According to TASK, oxygen interstitial near the interface between orthorhombic Hf0.5Zr0.5O2(100) and amorphous SiO2 (3.0 Å into the orthorhombic Hf0.5Zr0.5O2 from interface 2, bonded to 1 Hf + 2 Zr at charge +1, bonded to 1 Hf + 2 Zr at charge -2) (remark: one site in one model; includes a wider rearrangement of the stack; the defect moves or rebonds away from this site; its depth differs with its charge; the same calculation in HSE06 missed its lab check) has an E_t − E_V (+1/0, o-Hf0.5Zr0.5O2) of 1.16 eV.